Relaxed structures from a DFT study of interstitial O near the interface of Al2O3 on GaN(0001)

They can include metastable forms and reference structures, such as a clean host or a free molecule. Learned potentials proposed many of the starting structures, and made any amorphous part.

A periodic cell (Al52Ga75H4N75O80, charge +2), relaxed in r2SCAN:
286
Lattice="11.4785 0 0 -0.4415 11.47 0 -0.3313 -0.3754 23.6772" pbc="T T T"
N 7.822 5.476 0.014
N 0.792 10.088 0.024
N 8.726 2.452 0.099
N 2.518 3.995 0.061
N 10.954 4.754 0.067
N 6.938 8.547 0.143
N 6.525 0.162 0.225
N 0.332 1.671 0.176
N 4.74 6.255 0.169
N 1.688 7.043 0.228
N 3.891 9.353 0.183
N 10.028 7.819 0.345
N 9.143 10.9 0.267
Ga 7.328 3.715 0.649
Ga 5.144 1.474 0.653
Ga 2.152 2.188 0.679
Ga 10.47 2.986 0.735
Ga 4.298 4.457 0.734
Ga 9.552 5.922 0.699
Ga 2.542 10.624 0.729
Ga 8.28 0.733 0.832
Ga 1.213 5.225 0.766
Ga 6.541 6.742 0.757
Ga 3.478 7.562 0.81
Ga 0.38 8.357 0.771
Ga 8.634 9.122 0.836
Ga 5.647 9.824 0.816
Ga 10.958 11.328 0.778
N 5.171 1.428 2.653
N 2.103 2.197 2.661
N 10.494 2.944 2.699
N 7.373 3.706 2.659
N 4.295 4.485 2.706
N 1.212 5.257 2.727
N 9.584 5.916 2.654
N 6.527 6.782 2.73
N 0.355 8.32 2.736
N 2.528 10.612 2.704
N 10.946 11.359 2.732
N 8.273 0.684 2.766
N 3.421 7.554 2.757
N 8.705 9.101 2.785
N 5.64 9.845 2.763
Ga 10.028 7.745 2.919
Ga 3.421 0.93 3.323
Ga 0.353 1.683 3.338
Ga 8.714 2.477 3.346
Ga 5.618 3.2 3.31
Ga 2.539 3.97 3.345
Ga 7.812 5.468 3.323
Ga 4.753 6.264 3.345
Ga 6.494 0.18 3.355
Ga 10.943 4.71 3.351
Ga 1.659 7.028 3.383
Ga 6.948 8.561 3.394
Ga 3.857 9.35 3.36
Ga 0.786 10.105 3.384
Ga 9.173 10.897 3.382
O 9.865 7.258 4.889
N 6.506 0.183 5.315
N 3.42 0.947 5.29
N 0.364 1.674 5.305
N 8.729 2.495 5.314
N 5.612 3.211 5.28
N 2.532 3.99 5.311
N 10.964 4.665 5.321
N 7.797 5.465 5.293
N 4.769 6.288 5.305
N 1.654 7.038 5.345
N 6.966 8.597 5.349
N 3.855 9.352 5.321
N 0.811 10.143 5.34
N 9.169 10.989 5.339
N 10.167 8.294 5.642
Ga 4.305 4.5 5.924
Ga -0.081 -0.072 6.004
Ga 8.252 0.739 5.967
Ga 5.173 1.443 5.951
Ga 2.107 2.209 5.974
Ga 10.518 2.89 5.981
Ga 7.35 3.691 5.957
Ga 1.223 5.249 6
Ga 9.533 5.671 6.024
Ga 6.533 6.795 5.956
Ga 3.452 7.554 5.953
Ga 5.607 9.877 5.961
Ga 2.578 10.659 5.983
Ga 0.559 8.4 6.115
Ga 8.592 9.318 6.051
N 8.29 0.677 7.921
N 5.176 1.451 7.894
N 2.098 2.2 7.933
N 10.519 2.946 7.94
N 7.413 3.74 7.902
N 4.316 4.511 7.866
N 9.612 6.015 7.896
N 6.55 6.814 7.895
N 3.434 7.57 7.9
N 5.633 9.883 7.907
N 2.539 10.635 7.926
N -0.069 -0.097 7.958
N 1.218 5.262 7.964
N 0.393 8.326 8.022
N 8.755 9.116 7.973
Ga 5.629 3.233 8.516
Ga 2.578 3.975 8.55
Ga 4.773 6.294 8.496
Ga 6.951 8.608 8.545
Ga 6.508 0.206 8.567
Ga 3.427 0.938 8.596
Ga 0.357 1.674 8.646
Ga 8.737 2.458 8.558
Ga 10.922 4.736 8.604
Ga 7.832 5.526 8.581
Ga 1.709 7.038 8.624
Ga 10.082 7.791 8.586
Ga 3.862 9.362 8.552
Ga 9.203 10.919 8.615
Ga 0.807 10.113 8.667
N 5.635 3.253 10.434
N 4.791 6.321 10.413
N 6.49 0.255 10.511
N 3.403 0.922 10.541
N 8.746 2.45 10.49
N 2.609 3.974 10.503
N 7.824 5.531 10.526
N 10.075 7.747 10.53
N 6.993 8.667 10.463
N 3.859 9.377 10.482
N 0.348 1.635 10.63
N 10.882 4.743 10.559
N 1.713 7.023 10.585
N 0.807 10.024 10.608
N 9.226 10.888 10.55
Ga 1.235 5.209 11.024
Ga 7.394 3.717 11.061
Ga 4.383 4.556 11.079
Ga 6.516 6.86 11.094
Ga 3.505 7.591 11.104
Ga 8.783 9.104 11.112
Ga 5.632 9.931 11.081
Ga 8.275 0.675 11.183
Ga 5.142 1.525 11.182
Ga 2.13 2.211 11.208
Ga 10.481 2.928 11.165
Ga 2.549 10.611 11.232
Ga 9.544 6.018 11.296
Ga 0.346 8.232 11.271
Ga -0.5 11.281 11.339
H 8.34 0.569 12.721
O 1.105 5.026 12.842
O 6.605 7.4 12.841
O 4.769 1.948 12.95
O 7.322 3.351 12.871
O 4.804 4.787 12.909
O 3.914 7.523 12.892
O 9.093 8.962 12.928
O 5.34 10.021 12.885
O 1.839 2.447 13.031
O 10.403 3.006 13.089
O 9.047 6.128 13.139
O -0.243 10.721 13.119
O 2.559 10.818 13.098
O 0.227 7.845 13.157
Al 8.162 7.676 13.688
Al 5.612 3.308 13.754
Al 0.526 3.589 13.801
Al 5.313 8.41 13.823
Al 8.731 2.913 13.902
Al 4.063 6.076 13.911
Al 0.857 6.383 13.946
Al 4.161 10.921 13.96
Al 10.583 9.201 14.098
Al 1.149 11.115 14.344
Al 2.874 2.381 14.494
O 8.669 1.321 14.728
O 2.461 6.192 14.736
O -0.264 5.236 14.84
Al 9.363 5.736 14.927
O 6.977 8.635 14.857
O 5.559 0.49 15.01
O 4.136 3.592 14.983
O 4.273 9.442 14.98
O 5.099 6.869 15.069
O 9.639 7.628 15.104
O 3.084 0.719 15.193
O 0.453 0.76 15.229
O 6.677 2.982 15.219
O 8.98 4.029 15.191
O 0.708 9.574 15.228
O 9.452 10.261 15.228
O 1.396 3.13 15.338
Al 10.172 0.519 15.38
Al 7.045 1.182 15.595
O 7.548 5.962 15.671
Al 7.967 9.659 15.948
Al 6.511 7.335 16.14
Al 7.456 4.238 16.288
Al 4.521 0.854 16.501
Al 2.476 6.528 16.471
Al 0.65 2.026 16.643
Al -0.1 5.154 16.642
O 7.262 11.11 16.565
Al 4.322 3.967 16.715
Al 4.102 9.19 16.671
O 10.328 1.557 16.8
O 0.761 6.667 16.781
O 2.651 8.228 16.846
Al 0.962 8.961 16.872
O 9.767 5.837 16.977
Al 9.596 7.616 17.034
O 7.961 8.293 17.095
O 6.159 1.464 17.209
O 3.805 2.368 17.267
O 5.902 4.534 17.35
O 3.191 5.214 17.398
O 5.345 8.073 17.36
O 10.738 8.904 17.434
O 0.114 3.657 17.513
O 3.998 10.776 17.473
O 8.492 3.845 17.777
Al 9.5 2.459 18.032
Al 7.127 0.368 18.083
O 1.515 1.424 18.138
O 1.534 9.819 18.45
Al 9.055 5.369 18.711
O 8.485 1.175 18.758
Al 3.278 2.31 18.954
O 9.678 7.208 19.018
Al 5.064 7.678 19.064
Al 10.276 9.334 19.102
Al 1.539 -0.037 19.174
Al 5.871 4.635 19.176
O 5.908 10.79 19.262
O -0.631 11.046 19.278
Al 0.321 3.472 19.367
O 2.149 3.681 19.378
Al 2.905 5.332 19.367
O 4.626 6.01 19.406
O 1.63 6.644 19.429
O 3.741 8.814 19.439
O 8.69 10.127 19.395
Al 4.096 10.652 19.37
O 10.548 2.22 19.466
O 10.68 4.951 19.52
O 3.387 0.591 19.597
Al 1.931 8.448 19.642
Al 9.868 0.518 19.679
O 4.806 3.258 19.655
O 7.509 5.215 19.699
Al -0.225 6.682 19.848
O 6.493 8.085 19.943
Al 7.113 9.678 19.865
O 0.09 8.519 20.09
O 1.57 -0.295 21.123
O 6.714 2.065 21.341
O 0.53 3.588 21.298
O 3.016 5.156 21.304
O 3.972 10.618 21.333
O 9.33 0.642 21.409
O 3.401 2.277 21.547
Al 5.223 2.926 21.522
O 5.779 4.761 21.525
O 2.026 8.63 21.468
O 8.933 3.852 21.566
Al 7.573 5.123 21.616
O 10.78 6.334 21.591
O 7.229 9.753 21.64
Al 3.152 0.45 21.658
O 8.011 6.911 21.745
O 4.818 7.632 21.744
Al 0.466 9.583 21.746
Al 2.228 3.635 21.833
Al 10.596 4.507 21.837
O 10.016 9.252 21.777
Al 8.331 2.129 21.884
Al 6.615 8.062 21.873
Al 4.46 5.889 21.978
Al 3.652 8.993 21.996
Al 8.755 10.482 22.117
Al 9.612 7.526 22.169
H -0.015 1.273 22.831
H 6.227 -0.247 22.88
H 1.373 6.688 22.885
N 3.079 0.503 23.643
N 5.242 2.852 23.644

A periodic cell (Al52Ga75H4N75O80, charge +2, net moment 2 μB), relaxed in r2SCAN:
286
Lattice="11.4785 0 0 -0.4415 11.47 0 -0.3313 -0.3754 23.6772" pbc="T T T"
N 7.844 5.49 0.038
N 0.771 10.084 0.022
N 8.722 2.457 0.102
N 2.51 4.002 0.058
N 10.932 4.781 0.108
N 6.519 0.168 0.236
N 0.319 1.686 0.179
N 4.737 6.253 0.154
N 1.657 7.053 0.224
N 6.946 8.552 0.17
N 3.885 9.361 0.185
N 10.025 7.83 0.291
N 9.138 10.889 0.274
Ga 5.135 1.487 0.644
Ga 2.141 2.196 0.675
Ga 10.458 3.007 0.749
Ga 7.335 3.731 0.657
Ga 4.292 4.457 0.726
Ga 6.537 6.732 0.742
Ga 2.515 10.634 0.701
Ga 8.287 0.734 0.825
Ga 1.205 5.231 0.77
Ga 9.56 5.996 0.783
Ga 3.455 7.551 0.765
Ga 0.326 8.353 0.808
Ga 5.643 9.827 0.805
Ga 10.95 11.338 0.776
Ga 8.679 9.089 0.861
N 5.159 1.444 2.649
N 2.093 2.198 2.659
N 10.483 2.967 2.709
N 7.377 3.724 2.674
N 4.288 4.483 2.705
N 1.204 5.249 2.722
N 9.592 6.009 2.744
N 6.508 6.771 2.732
N 3.401 7.529 2.707
N 2.493 10.635 2.669
N 10.924 11.374 2.729
N 8.273 0.694 2.761
N 0.332 8.325 2.752
N 8.706 9.09 2.812
N 5.614 9.849 2.792
Ga 6.495 0.22 3.31
Ga 3.409 0.935 3.319
Ga 0.337 1.697 3.338
Ga 5.62 3.214 3.318
Ga 2.527 3.969 3.338
Ga 7.83 5.484 3.343
Ga 4.73 6.261 3.326
Ga 6.945 8.546 3.26
Ga 3.775 9.33 3.257
Ga 8.714 2.487 3.354
Ga 10.924 4.74 3.365
Ga 1.639 7.024 3.359
Ga 10.046 7.788 3.364
Ga 0.76 10.109 3.374
Ga 9.158 10.894 3.378
N 3.744 9.31 5.199
N 6.514 0.179 5.284
N 3.417 0.922 5.296
N 0.334 1.688 5.306
N 8.724 2.466 5.32
N 5.631 3.214 5.294
N 2.528 3.976 5.307
N 10.919 4.742 5.325
N 7.831 5.526 5.309
N 4.747 6.3 5.297
N 1.625 7.018 5.313
N 10.029 7.796 5.326
O 6.939 8.586 5.314
N 0.738 10.096 5.325
N 9.146 10.877 5.341
Ga 5.487 9.888 5.607
Ga 7.394 3.728 5.949
Ga 4.296 4.488 5.915
Ga 3.38 7.537 5.92
Ga 2.489 10.627 5.941
Ga 11.373 -0.077 5.982
Ga 8.275 0.691 5.971
Ga 5.171 1.442 5.951
Ga 2.094 2.194 5.965
Ga 10.5 2.96 5.966
Ga 1.201 5.24 5.972
Ga 9.602 6.009 5.968
Ga 6.495 6.726 5.964
Ga 0.333 8.307 5.971
Ga 8.819 9.112 5.994
N 5.169 9.707 7.51
N -0.099 -0.085 7.935
N 8.345 0.736 7.924
N 5.187 1.445 7.908
N 2.109 2.191 7.928
N 10.542 2.964 7.925
N 7.409 3.742 7.904
N 4.314 4.525 7.86
N 1.203 5.233 7.943
N 9.604 6.014 7.92
N 6.548 6.837 7.888
N 3.365 7.507 7.872
N 0.36 8.301 7.927
N 8.841 9.081 7.92
N 2.45 10.643 7.897
N 6.144 10.05 8.24
Ga 5.619 3.262 8.516
Ga 2.569 3.973 8.538
Ga 4.757 6.309 8.501
Ga 3.422 0.92 8.593
Ga 0.355 1.672 8.625
Ga 8.788 2.508 8.557
Ga 10.909 4.741 8.59
Ga 7.852 5.506 8.578
Ga 1.637 7.001 8.584
Ga 10.122 7.755 8.608
Ga 3.57 9.269 8.57
Ga 0.723 10.088 8.619
Ga 9.198 10.903 8.607
Ga 6.627 0.485 8.725
Ga 7.211 8.462 8.668
N 5.628 3.252 10.441
N 4.792 6.327 10.411
N 3.858 9.371 10.449
N 3.406 0.916 10.54
N 8.755 2.459 10.489
N 2.606 3.976 10.492
N 7.818 5.527 10.532
N 10.081 7.748 10.55
N 7.025 8.63 10.536
N 9.218 10.881 10.541
N 6.505 0.306 10.621
N 0.341 1.63 10.61
N 10.883 4.745 10.558
N 1.705 7.025 10.559
N 0.798 10.012 10.574
Ga 1.231 5.21 11.022
Ga 7.396 3.71 11.066
Ga 4.374 4.561 11.077
Ga 6.509 6.828 11.147
Ga 3.495 7.579 11.109
Ga 5.643 9.929 11.063
Ga 5.108 1.553 11.24
Ga 2.115 2.21 11.182
Ga 10.492 2.934 11.167
Ga 8.812 9.11 11.156
Ga 2.532 10.608 11.219
Ga 8.331 0.69 11.252
Ga 9.546 6.014 11.303
Ga 0.351 8.231 11.28
Ga -0.499 11.274 11.322
H 8.441 0.626 12.774
O 1.12 5.024 12.843
O 7.314 3.329 12.876
O 4.824 4.818 12.895
O 6.594 7.368 12.885
O 3.898 7.512 12.895
O 5.308 9.997 12.865
O 4.671 2.032 12.992
O 1.832 2.434 13.001
O 9.09 8.96 12.961
O 10.412 3.007 13.09
O 9.051 6.127 13.144
O -0.24 10.708 13.103
O 2.554 10.806 13.081
O 0.234 7.841 13.161
Al 8.157 7.666 13.713
Al 5.616 3.355 13.772
Al 0.547 3.575 13.801
Al 5.305 8.397 13.831
Al 8.742 2.904 13.902
Al 4.053 6.066 13.931
Al 0.857 6.376 13.951
Al 4.144 10.9 13.972
Al 10.584 9.202 14.111
Al 1.142 11.118 14.33
Al 2.945 2.378 14.414
O 8.674 1.338 14.77
O -0.257 5.23 14.847
O 2.451 6.198 14.752
Al 9.37 5.735 14.933
O 6.968 8.642 14.866
O 5.571 0.49 14.982
O 4.137 3.66 14.977
O 4.267 9.433 14.987
O 5.084 6.871 15.084
O 9.645 7.629 15.111
O 3.109 0.712 15.158
O 0.456 0.762 15.216
O 6.661 2.992 15.23
O 8.972 4.032 15.183
O 0.708 9.581 15.228
O 9.453 10.265 15.238
O 1.445 3.112 15.311
Al 10.177 0.522 15.398
Al 7.045 1.185 15.597
O 7.543 5.968 15.659
Al 7.966 9.66 15.954
Al 6.506 7.337 16.147
Al 7.455 4.245 16.287
Al 4.525 0.855 16.489
Al 2.464 6.531 16.488
Al 0.682 2.031 16.625
O 7.256 11.108 16.571
Al 4.323 3.983 16.716
Al -0.104 5.157 16.654
Al 4.097 9.188 16.68
O 10.359 1.552 16.815
O 0.752 6.669 16.803
O 2.642 8.233 16.853
Al 0.959 8.978 16.877
O 9.757 5.839 16.966
Al 9.598 7.62 17.041
O 7.96 8.29 17.096
O 6.155 1.459 17.203
O 3.812 2.375 17.249
O 5.905 4.549 17.355
O 3.191 5.222 17.414
O 5.342 8.076 17.368
O 10.735 8.916 17.437
O 0.141 3.65 17.495
O 3.995 10.781 17.468
O 8.496 3.843 17.769
Al 9.51 2.459 18.027
Al 7.129 0.372 18.085
O 1.538 1.419 18.126
O 1.536 9.827 18.454
Al 9.053 5.37 18.703
O 8.488 1.183 18.755
Al 3.267 2.308 18.933
O 9.675 7.218 19.011
Al 5.064 7.684 19.072
Al 10.269 9.336 19.11
Al 1.537 -0.033 19.176
Al 5.875 4.64 19.181
O 5.905 10.801 19.265
O -0.633 11.05 19.281
Al 0.315 3.488 19.365
O 2.144 3.678 19.387
Al 2.909 5.331 19.372
O 4.631 6.017 19.424
O 1.64 6.648 19.432
O 3.741 8.822 19.444
O 8.682 10.136 19.389
Al 4.094 10.661 19.37
O 10.553 2.227 19.466
O 10.695 4.967 19.459
O 3.39 0.599 19.602
O 4.8 3.265 19.649
Al 1.93 8.451 19.644
Al 9.867 0.523 19.681
O 7.517 5.213 19.7
Al -0.22 6.679 19.831
O 6.491 8.097 19.949
Al 7.108 9.689 19.872
O 0.093 8.516 20.085
O 1.57 -0.292 21.122
O 6.713 2.068 21.339
O 0.516 3.615 21.305
O 3.018 5.158 21.301
O 3.974 10.627 21.335
O 9.326 0.645 21.413
Al 5.222 2.93 21.517
O 5.789 4.761 21.526
O 2.024 8.638 21.47
O 3.402 2.287 21.552
O 8.939 3.856 21.572
Al 7.582 5.128 21.628
O 10.767 6.322 21.566
O 7.222 9.762 21.648
Al 3.151 0.461 21.651
O 7.999 6.917 21.738
O 10.008 9.262 21.749
Al 0.459 9.586 21.747
Al 2.222 3.642 21.828
O 4.821 7.641 21.754
Al 8.329 2.134 21.886
Al 10.588 4.514 21.892
Al 6.616 8.071 21.884
Al 4.466 5.892 21.961
Al 3.651 9.003 21.993
Al 9.608 7.528 22.136
Al 8.753 10.483 22.124
H -0.035 1.292 22.834
H 6.221 -0.245 22.89
H 1.309 6.7 22.88
N 3.072 0.513 23.634
N 5.247 2.86 23.646

A periodic cell (Al52Ga75H4N75O80, charge +2, net moment 2 μB), relaxed in r2SCAN:
286
Lattice="11.4785 0 0 -0.4415 11.47 0 -0.3313 -0.3754 23.6772" pbc="T T T"
N 7.857 5.509 0.048
N 0.792 10.098 0.029
N 8.739 2.471 0.096
N 2.521 4.016 0.062
N 10.951 4.797 0.106
N 6.537 0.194 0.211
N 0.334 1.702 0.175
N 4.748 6.275 0.171
N 1.679 7.071 0.235
N 6.962 8.566 0.166
N 3.898 9.378 0.17
N 10.047 7.843 0.281
N 9.157 10.907 0.27
Ga 5.151 1.5 0.649
Ga 7.349 3.741 0.644
Ga 2.155 2.207 0.677
Ga 10.474 3.023 0.745
Ga 4.303 4.47 0.721
Ga 6.552 6.755 0.749
Ga 2.539 10.641 0.72
Ga 8.3 0.749 0.822
Ga 1.221 5.251 0.776
Ga 9.582 6.013 0.774
Ga 3.471 7.589 0.783
Ga 0.344 8.369 0.813
Ga 8.703 9.105 0.845
Ga 5.654 9.858 0.778
Ga 10.97 11.353 0.772
N 5.178 1.46 2.651
N 2.109 2.212 2.658
N 10.501 2.986 2.706
N 7.391 3.729 2.657
N 4.298 4.492 2.693
N 1.226 5.275 2.729
N 9.622 6.026 2.734
N 3.421 7.582 2.73
N 5.63 9.89 2.737
N 2.536 10.634 2.697
N 10.957 11.39 2.723
N 8.287 0.707 2.757
N 6.526 6.803 2.766
N 0.35 8.342 2.758
N 8.74 9.113 2.789
Ga 6.961 8.627 3.219
Ga 6.506 0.221 3.333
Ga 3.426 0.948 3.321
Ga 0.353 1.713 3.335
Ga 8.731 2.496 3.348
Ga 5.636 3.229 3.31
Ga 2.538 3.981 3.337
Ga 7.867 5.48 3.297
Ga 4.715 6.273 3.289
Ga 3.854 9.369 3.338
Ga 10.947 4.756 3.369
Ga 1.662 7.052 3.373
Ga 10.063 7.807 3.36
Ga 0.792 10.124 3.38
Ga 9.187 10.915 3.361
O 6.982 8.688 5.215
N 6.525 0.209 5.291
N 3.423 0.939 5.29
N 0.345 1.705 5.3
N 8.741 2.485 5.313
N 5.643 3.244 5.284
N 2.535 3.991 5.303
N 10.936 4.76 5.335
N 7.858 5.522 5.274
N 4.735 6.303 5.267
N 1.661 7.048 5.332
N 10.044 7.808 5.326
N 3.875 9.353 5.305
N 0.78 10.107 5.332
N 9.184 10.905 5.318
Ga 6.523 6.815 5.59
Ga 5.174 1.472 5.934
Ga 7.403 3.734 5.946
Ga 4.303 4.496 5.91
Ga 3.421 7.572 5.946
Ga 5.568 9.965 5.946
Ga -0.073 -0.063 5.976
Ga 8.293 0.703 5.951
Ga 2.1 2.205 5.958
Ga 10.51 2.97 5.972
Ga 1.222 5.262 5.977
Ga 9.609 6.023 5.966
Ga 0.347 8.324 5.977
Ga 8.84 9.145 5.965
Ga 2.533 10.637 5.963
N 6.662 7.333 7.455
N -0.053 -0.088 7.931
N 8.298 0.644 7.904
N 5.154 1.467 7.88
N 2.083 2.173 7.919
N 10.522 2.947 7.938
N 7.426 3.653 7.899
N 4.255 4.449 7.857
N 9.595 6.008 7.922
N 3.419 7.565 7.898
N 0.326 8.308 7.93
N 8.818 9.143 7.893
N 5.606 9.965 7.871
N 2.533 10.611 7.91
N 1.217 5.257 7.953
N 6.421 6.323 8.182
Ga 5.619 3.227 8.519
Ga 7.047 8.927 8.548
Ga 6.498 0.273 8.564
Ga 3.413 0.918 8.581
Ga 0.352 1.664 8.637
Ga 8.764 2.396 8.555
Ga 2.523 3.928 8.552
Ga 10.927 4.735 8.589
Ga 4.51 6.172 8.608
Ga 1.641 7.059 8.585
Ga 10.057 7.778 8.604
Ga 3.858 9.36 8.551
Ga 0.789 10.077 8.614
Ga 9.243 10.921 8.591
Ga 8.003 5.292 8.697
N 5.624 3.249 10.438
N 6.981 8.668 10.419
N 6.483 0.25 10.499
N 3.393 0.915 10.53
N 8.742 2.43 10.489
N 2.589 3.959 10.507
N 4.731 6.298 10.475
N 10.056 7.74 10.543
N 3.851 9.367 10.477
N 9.218 10.875 10.524
N 0.338 1.623 10.625
N 10.874 4.735 10.559
N 7.833 5.49 10.592
N 1.685 7.026 10.558
N 0.794 10.009 10.571
Ga 1.223 5.209 11.021
Ga 7.383 3.67 11.099
Ga 4.357 4.516 11.131
Ga 6.501 6.853 11.058
Ga 3.459 7.6 11.131
Ga 8.777 9.103 11.114
Ga 5.615 9.93 11.085
Ga 8.278 0.65 11.2
Ga 5.131 1.51 11.18
Ga 2.113 2.194 11.215
Ga 10.476 2.917 11.165
Ga 2.528 10.606 11.212
Ga 9.555 6.011 11.332
Ga 0.329 8.235 11.269
Ga -0.51 11.262 11.316
H 8.3 0.557 12.728
O 1.109 5.032 12.844
O 6.585 7.418 12.803
O 4.765 1.943 12.942
O 7.312 3.326 12.899
O 4.79 4.779 12.941
O 3.875 7.526 12.911
O 9.072 8.957 12.927
O 5.319 10.022 12.884
O 1.831 2.448 13.04
O 10.396 3.008 13.088
O -0.253 10.7 13.098
O 2.543 10.822 13.08
O 9.032 6.129 13.155
O 0.22 7.84 13.155
Al 8.133 7.672 13.678
Al 5.599 3.291 13.779
Al 0.514 3.595 13.807
Al 5.294 8.41 13.822
Al 8.734 2.903 13.914
Al 4.04 6.078 13.932
Al 0.848 6.381 13.955
Al 4.139 10.931 13.963
Al 10.566 9.192 14.096
Al 1.129 11.118 14.316
Al 2.85 2.38 14.517
O 8.665 1.325 14.752
O -0.276 5.228 14.836
O 2.441 6.192 14.765
O 6.966 8.631 14.849
Al 9.349 5.742 14.939
O 5.553 0.492 15.011
O 4.123 3.577 14.997
O 4.252 9.445 14.98
O 5.095 6.877 15.061
O 9.651 7.635 15.104
O 3.077 0.711 15.187
O 0.436 0.766 15.201
O 6.663 2.981 15.241
O 8.979 4.026 15.197
O 0.705 9.594 15.224
O 9.442 10.252 15.221
Al 10.158 0.506 15.384
O 1.377 3.13 15.353
Al 7.04 1.178 15.605
O 7.534 5.957 15.651
Al 7.958 9.653 15.945
Al 6.506 7.331 16.138
Al 7.457 4.236 16.294
Al 4.519 0.849 16.508
Al 2.436 6.51 16.509
Al 0.634 1.996 16.645
Al -0.139 5.105 16.645
O 7.258 11.104 16.57
Al 4.332 3.963 16.726
Al 4.079 9.179 16.67
O 10.33 1.49 16.832
O 0.742 6.574 16.855
O 2.61 8.227 16.852
Al 0.969 9.057 16.885
O 9.738 5.839 16.96
Al 9.613 7.624 17.031
O 7.963 8.282 17.083
O 6.153 1.454 17.217
O 3.806 2.365 17.274
O 5.91 4.541 17.357
O 3.211 5.214 17.414
O 5.332 8.069 17.355
O 10.753 8.92 17.435
O 0.042 3.597 17.51
O 3.986 10.769 17.471
O 8.497 3.84 17.779
Al 9.535 2.469 18.032
Al 7.141 0.375 18.09
O 1.516 1.414 18.131
O 1.549 9.852 18.464
Al 9.055 5.375 18.701
O 8.49 1.195 18.763
Al 3.279 2.32 18.959
O 9.687 7.227 19.005
Al 5.069 7.688 19.066
Al 10.27 9.328 19.113
Al 1.534 -0.02 19.197
Al 5.882 4.649 19.181
O 5.907 10.803 19.264
O -0.631 11.041 19.299
Al 0.31 3.481 19.38
O 2.137 3.686 19.373
Al 2.921 5.332 19.374
O 4.64 6.022 19.422
O 1.661 6.651 19.442
O 3.746 8.823 19.444
O 8.682 10.136 19.372
Al 4.094 10.665 19.366
O 10.555 2.218 19.492
O 10.698 4.969 19.461
O 3.391 0.608 19.605
Al 1.938 8.454 19.643
Al 9.865 0.519 19.678
O 4.802 3.282 19.659
O 7.521 5.224 19.701
Al -0.203 6.68 19.817
O 6.497 8.1 19.943
Al 7.111 9.693 19.869
O 0.105 8.516 20.077
O 1.577 -0.277 21.133
O 6.724 2.087 21.339
O 0.525 3.622 21.309
O 3.033 5.157 21.306
O 3.98 10.636 21.33
O 9.326 0.647 21.41
O 3.405 2.295 21.55
Al 5.231 2.946 21.526
O 5.799 4.777 21.538
O 2.031 8.648 21.468
O 8.949 3.872 21.575
Al 7.592 5.141 21.626
O 10.786 6.332 21.559
O 7.236 9.764 21.644
Al 3.161 0.468 21.659
O 8.016 6.926 21.734
O 10.024 9.273 21.742
Al 2.229 3.651 21.839
O 4.832 7.649 21.754
Al 0.471 9.597 21.751
Al 8.342 2.144 21.878
Al 10.601 4.529 21.89
Al 6.628 8.075 21.88
Al 4.474 5.904 21.973
Al 3.659 9.011 21.983
Al 9.628 7.537 22.127
Al 8.764 10.491 22.123
H -0.019 1.308 22.83
H 6.238 -0.201 22.866
H 1.337 6.722 22.891
N 3.088 0.523 23.643
N 5.257 2.875 23.64
